* InMe3 adsorbed on bare wurtzite ZnO(10-10), not dissociated, surface concentration 0.75E14 cm-2: HSE06-D3//r²SCAN+rVV10 (remark: not checked against measurements; partly dissociated, with a bond stretched by over 18%; at best metastable, as a reacted form is lower in r2SCAN+rVV10) adsorption energy (negative if bound) -1.94 eV
* SrPdGa3 [Cmcm, No. 63], after r2SCAN structural relaxation, unit cell with c < a < b: HSE06 hybrid DFT average Fermi velocity 8.09 ×10⁵ m/s
* a-InGaZnO4 (low density, 5.53 g/cc), O atom (bonded to 2 Ga and 1 Zn; 3.26 Å from the defect) at interstitial H (charge -1; as a hydroxyl; nearest metals Ga at 2.3 Å, Zn at 2.6 Å, In at 2.8 Å, In at 2.8 Å and Zn at 2.9 Å): r2SCAN meta-GGA (remark: such values missed their lab check; a learned potential made the glass; it may ionize in a larger cell; metals trap two of the electrons, and in HSE06 such forms are almost never as stable as charge +1; includes a lasting rearrangement of the glass) ¹⁷O quadrupolar coupling constant C_Q 5.50 MHz, quadrupole asymmetry parameter η 0.10
* elementary step Al(CH3CH(CH2)CH3)3Cl* → Al(CH3CH(CH2)CH3)3* + Cl* over the Al–Sc-terminated (111) surface of Al3Sc: RPBE//rev-vdW-DF2 (remark: only an estimate, as no saddle converged) activation energy from the adsorbed reactant 0.29 eV
* the gas-phase dissociation GaMeCl2 → GaCl2 + CH3: r²SCAN-D4//ωB97X-D3(BJ) (remark: not checked against measurements) 0 K bond dissociation energy 2.96 eV
* interstitial titanium within the layer of free-standing single-layer 2H-MoTe2: r²SCAN+rVV10 (remark: such values missed their lab check) ε(1+/0) − E_v -0.09 eV, E_c − ε(1+/0) 1.26 eV, ε(+1/0) − E_vac -5.17 eV, ε(0/1-) − E_v 1.19 eV, E_c − ε(0/1-) -0.01 eV, ε(0/-1) − E_vac -3.89 eV
* t-ZrO2, Zn at an interstitial site: HSE06 hybrid DFT shortest Zn–O bond length, q = +2 1.98 angstrom, shortest Zn–O bond length, q = 0 1.97 angstrom
* polar orthorhombic (Pca21) HfO2 with Ga on 12.5% of the cation sites and Ta on 12.5% of the cation sites, stress-free, one quasi-random Hf24Ga4Ta4O64 cell, single domain, axis 1 the long one and 3 along the polarization as counted from fluorite: DFT-LDA (remark: not checked against measurements; uncertain, as one strain is very soft) d31 piezoelectric coefficient -6.2 pm/V, d32 piezoelectric coefficient -1.8 pm/V, d15 piezoelectric coefficient -4.8 pm/V, d24 piezoelectric coefficient 10.7 pm/V
* single gas-phase pair of neutral Sc and Pb atoms, lowest-energy electronic solution found, vs. two non-interacting atoms: scalar-relativistic MP2 (remark: not checked against measurements; lacks spin-orbit coupling, which matters here) energy relative to the separated atoms at R = 1 Å 192.0 eV, energy relative to the separated atoms at R = 1.1 Å 129.0 eV, energy relative to the separated atoms at R = 1.2 Å 87.66 eV, energy relative to the separated atoms at R = 1.3 Å 59.87 eV, energy relative to the separated atoms at R = 1.4 Å 40.86 eV, energy relative to the separated atoms at R = 1.5 Å 27.29 eV
* Os [P63/mmc, No. 194], unsupported 0.47-nm-thick nanosheet with (10-10) faces, made, 4 atomic planes, top and bottom Os-terminated, each 0.79 Å from the next plane inward as cut, 300 K, [1-210] transport direction, from projections on atom-centered spheres: r2SCAN meta-GGA ballistic conductance projected onto layer 1 from the top, normalized to the total 26.0 %, ballistic conductance projected onto layer 2 from the top, normalized to the total 24.0 %
* Ni2Si [Pnma, No. 62], F substitutional on Si: DFT (PBEsol) (remark: not checked against measurements) formation energy relative to the most stable F site in the extreme Ni-rich limit, where a native defect has zero formation energy 0.00 eV, formation energy relative to the most stable F site in the extreme Si-rich limit, where a native defect has zero formation energy 2.57 eV, ΔE_f relative to the most stable F site (midpoint chemical potentials) 0.94 eV
* gas-phase dissociation TaCl3(OMe)⁻ → TaCl2(OMe) + Cl⁻: ωB97M-V//ωB97X-D3(BJ) (remark: not checked against measurements; spin-contaminated) fragmentation energy at 0 K 2.27 eV
* SiO2/4H-SiC(11-20) system with nitrogen incorporation, Si atom (bonded to 1 N at 1.88 Å and 2 C at 2.03 to 2.05 Å; 0.0 Å from the defect's centre; 0.4 Å into the 4H-SiC from the interface) at a Si dangling bond (backed by two C and one N) (charge -1; 0.4 Å into the 4H-SiC from the interface) in a stack: PBEsol ΔSCF on HSE06 geometries (remark: atoms' shifts narrowly missed their lab check; one small model of the interface; the frozen core made Si's shifts 12% too large in test molecules) Si 2p CLS vs. the mean BE inside defect-free 4H-SiC -1.50 eV, initial-state Si 2p CLS vs. the mean line of the defect-free 4H-SiC interior -1.60 eV, core-hole relaxation contribution to the Si 2p chemical shift vs. the defect-free 4H-SiC interior average 0.10 eV
* Y-substituted polar orthorhombic Hf0.5Zr0.5O2 with Y on 6.25% of cation sites, having compensating vacancies on 1.56% and uncompensated vacancies on 1.56% of its O sites, zero stress, single Hf15Zr15Y2O62 SQS, homogeneous polarization switching via the tetragonal phase: DFT-LDA (remark: not checked against measurements) energy of the switched state referenced to the as-built state, dopants staying on the same sites 12.6 meV per formula unit, switched charge density along c divided by two (P_s) 50.3 μC/cm²
* monoclinic HfO2 [P21/c], B on Hf's site, charge -1, B relaxed off the site, like an interstitial beside a vacancy, no free-carrier scattering, 1e20 defects/cm³, averaged over directions: HSE06 (partly with r²SCAN force constants) + T-matrix and Boltzmann transport (remark: the same calculation in r2SCAN missed its lab check on dopants that give free carriers; the defect's scattering is probably a little low; the host's anharmonic force constants fit less well than usual) lattice thermal conductivity at 300 K with a boundary scattering length of 20 nm 4.42 W/(m K), lattice thermal conductivity at 300 K with a boundary scattering length of 100 nm 6.39 W/(m K), lattice thermal conductivity at 300 K with a boundary scattering length of 1000 nm 8.69 W/(m K)
* quartz (SiO2) [P3221, No. 154], C-Mg pair (C_O–Mg_Si), charge -1, spin 1/2, about C1 symmetry, nucleus: Si with 4 O at 1.60 to 1.63 Å, 2.9 Å from the atom with the most spin: PBEsol on HSE06 geometries (remark: the isotropic part lacks core polarization) ²⁹Si isotropic hyperfine coupling constant -16.6 MHz, axial component b of the ²⁹Si hyperfine tensor (A∥ = a + 2b) -2.64 MHz
* the gas-phase reaction BiPh3 + HF → BiPh2F + C6H6: transition-state theory on r²SCAN-D4//PBE0-D3(BJ) (remark: not checked against measurements; the barrier from the reactants' complex may be much higher) log10 of the pseudo-first-order rate coefficient (s⁻¹) at 200 °C under 100 Pa of the co-reactant -2.8, log10 of the pseudo-first-order rate coefficient (s⁻¹) at 300 °C under 100 Pa of the co-reactant -1.8, log10 of the pseudo-first-order rate coefficient (s⁻¹) at 400 °C under 100 Pa of the co-reactant -1.2
* surface reaction CH3CH2CHCH2_ads → CH3CHCHCH2_ads + H_ads on single-crystal Rh(211): optB88-vdW//rev-vdW-DF2 (remark: the same calculation in rev-vdW-DF2 missed its lab check) activation energy from the adsorbed reactant 0.15 eV, TS energy vs. gas-phase reactant -1.58 eV
* the gas-phase reaction AlH2(iPr) → AlH + C3H8: CCSD(T)//PBE0-D3(BJ) (remark: not checked against measurements) H_TS − H_reactants at 298 K, single step 231.6 kJ/mol
* NiSbS [P213], r2SCAN structure: r²SCAN with spin–orbit coupling + Boltzmann transport with a constant mean free path (remark: not checked against measurements) [ρ(B) − ρ(0)]/ρ(0) (orbital, B ⊥ J, mean of three axes, Bλ = 100 T nm) 1.5 %, [ρ(B) − ρ(0)]/ρ(0) (orbital, B ⊥ J, mean of three axes, Bλ = 1000 T nm) 60 %, longitudinal orbital magnetoresistance Δρ/ρ at Bℓ = 100 T nm, averaged over three axes 0.52 %, longitudinal orbital magnetoresistance Δρ/ρ at Bℓ = 1000 T nm, averaged over three axes 11 %
* surface reaction MoO2I_ads → MoO2_ads + I_ads on single-crystal Mo(321): rev-vdW-DF2 (remark: this method puts whole depositions too far uphill) ΔE_r (each adsorbed species calculated separately) -0.94 eV
* CHOH(ads) → CH(ads) + OH(ads) on NiSi2(111) with Si termination: harmonic transition-state theory on RPBE//rev-vdW-DF2 log10 k_f(200 °C) in s⁻¹ 4.7, log10 k_f(300 °C) in s⁻¹ 6.1, log10 k_f(400 °C) in s⁻¹ 7.0, base-10 logarithm of the per-site reverse rate constant in s⁻¹ at 300 °C and unit coverages -5.4
* C [Fd-3m, No. 227], substitutional H dopant, net charge +1, off-centre H in the optimised geometry: DFT (PBEsol) (remark: from a small supercell, whose images affect the defect strongly) closest H···C contact distance among C atoms adjacent to H or to its site before relaxation 1.07 angstrom, H–C stretching force constant for the nearest C among the neighbors of H and of its initial site 31.6 eV/Å², length of each of the 2nd through 4th shortest H–C contacts, counting neighbors of H and of its unrelaxed position 1.98 angstrom, H–C stretching force constant for the 2nd to 4th nearest C among the neighbors of H and of its initial site 1.1 eV/Å²
* an isolated pair of neutral Te and Cs atoms, lowest electronic state found: scalar-relativistic r²SCAN energy of the next electron configuration found above the lowest at 0.35 Å separation 0.46 eV, energy of the next electron configuration found above the lowest at 0.6 Å separation 0.68 eV, energy of the next electron configuration found above the lowest at 0.8 Å separation 0.23 eV, energy of the next electron configuration found above the lowest at 0.9 Å separation 0.47 eV, energy of the next electron configuration found above the lowest at 1 Å separation 0.60 eV, energy of the next electron configuration found above the lowest at 1.1 Å separation 0.48 eV
* bare W(110) substrate, ordered monolayer of the carboxylic acid C12H24O3 (R-COOH → RCOO* + ½ H2, R = 11-hydroxyundecyl), Γ = 4.72 molecules nm⁻², 1/cell: rev-vdW-DF2 (remark: not checked against measurements) reaction energy per molecule relative to the uncoated surface and gas-phase molecules (negative = favorable) -3.12 eV, areal reaction energy ΔE/A (uncoated surface and gas as reference, ΔE < 0 favorable) -14.7 eV/nm², work function of the bare surface 5.07 eV
* amorphous phase of In-Ga-Zn-O with 1:2:1 cation stoichiometry, In atom (with a share of the trapped electrons; neighbours O at 2.14, 2.17, 2.23 and 2.61 Å; nearest metal Zn at 2.66 Å; 2.4 Å from the defect) at interstitial H (charge -1; as a hydroxyl; nearest metals Ga at 2.3 Å, In at 2.4 Å, Ga at 2.6 Å, Zn at 2.6 Å and In at 2.6 Å): r²SCAN ΔSCF (remark: not checked against measurements; a learned potential made the glass; metals trap two of the electrons, and in HSE06 such forms are almost never as stable as charge +1; includes a lasting rearrangement of the glass; without the cell's charged background, about 0.2 eV higher per unit of positive charge) In 3d BE shift vs. mean In BE of the defect-free film -0.45 eV
* an N vacancy near the interface of SiO2 on the polar faces of GaN, 1.3 Å into the GaN from interface 1, the Ga face, (0001), of GaN against SiO2, total charge +1, reaction: the N vacancy + H2 → 2 H on its cations: HISS + transition-state theory with a kT/h prefactor (remark: one path at one site in one model; not checked against measurements) log10 of the forward rate constant (s⁻¹) from the ZPE-corrected barrier at 125 °C -5.5, log10 of the forward rate constant (s⁻¹) from the ZPE-corrected barrier at 400 °C 2.2, log10 of the backward rate constant in s⁻¹, including ZPE correction, at 125 °C -15.2, log10 of the backward rate constant in s⁻¹, including ZPE correction, at 400 °C -3.5
* polar o-ZrO2 co-doped on the cation sublattice with Ga (6.25%) and Nb (6.25%), zero stress, single Zr28Ga2Nb2O64 SQS, homogeneous polarization switching via the tetragonal phase: HSE06 on r²SCAN+rVV10 geometries (remark: not checked against measurements) polarization reversal barrier 17.2 meV per formula unit
* ZrN [Fm-3m, No. 225], vacancy-assisted Ag migration, N sublattice, paired with V_N, rich limits at the elemental references or the onset of spontaneous vacancy formation, other compounds not considered: r2SCAN meta-GGA (remark: this method missed its lab check; diffusion in real samples may be far faster) activation energy of diffusion with equilibrium vacancies, Zr-rich 3.20 eV, activation energy of diffusion with equilibrium vacancies, N-rich 5.42 eV
* wurtzite AlN with Sc on 41.7% of the cation sites, with the dopants confined to every second basal plane, stress-free, Al28Sc20N48 cell: DFT-LDA piezoelectrically stiffened longitudinal sound velocity along the c axis 8.31 km/s
* CoSi2 [Fm-3m, No. 225], Cu substitutional on Si: RPBE (remark: not checked against measurements) formation energy relative to the most stable Cu site in the extreme Co-rich limit, where a native defect has zero formation energy 0.54 eV, formation energy relative to the most stable Cu site in the extreme Si-rich limit, where a native defect has zero formation energy 1.90 eV, ΔE_f relative to the most stable Cu site (midpoint chemical potentials) 1.22 eV
* product complex of the gas-phase protolysis Ir(C2H4)2Cp + CH3OH → Ir(C2H4)2(CH3O) + CpH, multiplicity = 1: ωB97M-V//ωB97X-D3(BJ) (remark: not checked against measurements) ΔH(298 K) relative to separated reactants 95.5 kJ/mol